First-principles data

r2SCAN+rVV10 run on vacuum-separated Hf0.5Zr0.5O2 (-101) slab containing 8 cation layers and constructed from the monoclinic structure (space group P21/c), Hf and Zr in alternate planes, with 3 HCl taken up on each face per 35 Å² cell (remark: not checked against measurements) finished: change from the bulk in the spacing between cation layers 1 and 2 (counted from the surface, mean of both faces) = 3.9 %, change from the bulk in the spacing between cation layers 2 and 3 (counted from the surface, mean of both faces) = 1.2 %, change from the bulk in the spacing between cation layers 3 and 4 (counted from the surface, mean of both faces) = 0.2 %, change from the bulk in the spacing between cation layers 4 and 5 (counted from the surface, mean of both faces) = 1.5 %
optB88-vdW on rev-vdW-DF2 geometries run on bare Co(0001) surface, ordered monolayer of the phosphonic acid C12H27O3P (R-PO(OH)2 → RPO3* + H2, R = dodecyl), 3.17 molecules per nm², 1 per cell (remark: this kind of calculation missed its lab check; such changes were mostly too negative; noisy by about 0.05 eV) finished: change in work function on coating = -1.01 eV